compound & symmetry & system & theory & remark & result \\
\hline
Mg2H2O3 & P-3m1 & -3% uniaxial strain along [11-20] & HSE06+D3 & - & lattice constant a 3.037 Å; lattice constant c 7.323 Å; density 2.859 g/cm³; mean distance to the nearest neighbour 1.425 Å; shortest distance from O to its first shell of neighbours 0.956 Å; longest distance from O to its first shell of neighbours 2.163 Å \\
LaBaNO & R3m & ε_biax = +1% in the (10-10) plane & r²SCAN & - & lowest optical phonon at the zone centre (negative if imaginary) 53.71 cm⁻¹ \\
SrCaHgF6 & Imm2 & - & r2SCAN+D3(BJ)-ATM & - & formation energy -3.38 eV/atom \\
Sn3C3Si2 & P3m1 & - & MACE-MPA-0 (machine-learned potential) & - & volume 17.2 Å³/atom \\
Zn2InBaGe & Imm2 & - & optB88-vdW & - & density of states within about 0.2 eV of the Fermi level 0.260 states/eV per atom \\
In4Cr & Im-3m & - & r²SCAN & - & density of states within about 0.2 eV of the Fermi level 0.169 states/eV per atom \\
Rh4As4SeS3 & R3 & - & PBEsol & - & bulk modulus 162 GPa \\
AlGaBeSe4 & I-4 & ε_biax = +1.6% in the (001) plane & HSE06 & - & volume 22.9 Å³/atom \\
V2CSn MAX phase & P63/mmc & - & PBEsol & - & density of states within about 0.2 eV of the Fermi level 0.738 states/eV per atom \\
Al3InN2As2 & P3m1 & - & revTPSS & - & density of states within about 0.2 eV of the Fermi level 0.070 states/eV per atom \\
PdK2O3 & C2/m & - & GW (G0W0 from r2SCAN) & - & calculated band gap 2.01 eV \\
In4Ba3O9 & R3 & - & optB86b-vdW & doubtful: it includes the strain energy of another functional's geometry & formation energy -2.20 eV/atom \\
GaIn5Sb5As & P3m1 & - & MACE-MPA-0 (machine-learned potential) & - & bulk modulus 43 GPa \\
Sn2PbSiO8 & Imm2 & - & HSE06 & - & calculated band gap 2.21 eV \\
HgCd2Mg2SeTe4 & Cm & - & HSE06 & - & mean distance from Cd to its 4 nearest neighbours 2.814 Å; mean distance from Mg to its 4 nearest neighbours 2.767 Å \\
FrBrCl & C2/m & at 4 GPa & r²SCAN & - & lattice constant a 20.90 Å; lattice constant b 4.540 Å; lattice constant c 4.539 Å; density 5.346 g/cm³; mean distance to the nearest neighbour 2.830 Å; shortest distance from Cl to its first shell of neighbours 2.759 Å \\